{"compound": "gaseous Mg(acac)2", "system": "acac: acetylacetonato", "method": "PBE0-D3(BJ)", "Mg-L bond length (L bound through O) [Å]": 1.942, "q_IAO of the central Mg [e]": 1.66, "Bader charge of the central Mg atom [e]": 1.77}